Calculated properties

Q: What does HSE06 hybrid DFT give for LiTiNO (Pmmn)?
A: The calculated band gap is 2.22 eV.